Simulation summary

Compound & Symmetry & Case & Theory & Remark & Result & expt. \\
\hline
InSbS & C2/m & Te substituting for S, 1 in 12 & B1WC & - & theoretical max. energy gap near E$_F$ 1.736 eV; theoretical energy gap between occupied and unoccupied states 1.736 eV & - \\
CrCuGeS$_4$ & No. 12 & neutral S$_{Ge}$ defect, 28-atom cell & PBE0 & - & theoretical max. energy gap near E$_F$ 1.591 eV; theoretical energy gap between occupied and unoccupied states 1.591 eV; total spin magnetic moment of the cell 0.000 μB; largest atomic spin magnetic moment 2.923 μB & - \\
ScAgP2O7 & C2 & - & DD-PBE0 & - & theoretical max. energy gap near E$_F$ 6.346 eV; theoretical energy gap between occupied and unoccupied states 6.346 eV & - \\
Cd$_3$Mg$_2$Se$_5$ & No. 8 & - & r2SCAN & - & theoretical max. energy gap near E$_F$ 1.790 eV; theoretical energy gap between occupied and unoccupied states 1.790 eV & - \\
In4GaPAs4 & Cm & Sb substituting for As (site 4 of 4), 8.33% Sb & r²SCANh+SOC & - & theoretical max. energy gap near E$_F$ 0.680 eV; theoretical energy gap between occupied and unoccupied states 0.680 eV & - \\
LiNbO3-type TiZnO$_3$ & No. 161 & - & DSH & - & theoretical max. energy gap near E$_F$ 5.418 eV; theoretical energy gap between occupied and unoccupied states 5.418 eV & TiZnO3 (R-3): band gap 3.1 eV \\
AlKRbF$_5$ & No. 47 & neutral V$_{Al}$ defect, 32-atom cell & HSE06 & - & theoretical max. energy gap near E$_F$ 6.665 eV; theoretical energy gap between occupied and unoccupied states 0.550 eV; total spin magnetic moment of the cell 3 μB; largest atomic spin magnetic moment 0.625 μB & - \\
SnS$_2$ & No. 227 & Fe$_{Sn}$ defect, 25% Fe & DD-r²SCANH & doubtful & theoretical max. energy gap near E$_F$ 1.037 eV & undoped SnS2 (phase not stated): band gap 2.18 eV (bulk) \\
Mg3CdSn2O8 & C2/m & neutral O vacancy (next to 1 Cd, 1 Mg and 2 Sn), 28-atom cell & r2SCAN & - & theoretical max. energy gap near E$_F$ 1.421 eV; theoretical energy gap between occupied and unoccupied states 1.421 eV & - \\
Na$_2$H$_2$Ni$_3$P$_2$O$_{10}$ & No. 2 & S$_{O}$ defect (site 3 of 4), 1 in 20 & HSE06 & - & theoretical max. energy gap near E$_F$ 4.240 eV; theoretical energy gap between occupied and unoccupied states 4.240 eV; total spin magnetic moment of the cell 12 μB; largest atomic spin magnetic moment 1.748 μB & - \\
YLaO$_2$Te & No. 107 & S$_{Te}$ defect, 1 in 5 & PBEsol & - & theoretical max. energy gap near E$_F$ 1.918 eV; theoretical energy gap between occupied and unoccupied states 1.918 eV & - \\
Pb$_5$SSe$_3$Te & No. 107 & neutral H$_{i}$ defect, 30-atom cell & r2SCAN & - & theoretical max. energy gap near E$_F$ 0.758 eV; theoretical energy gap between occupied and unoccupied states 0.000 eV & - \\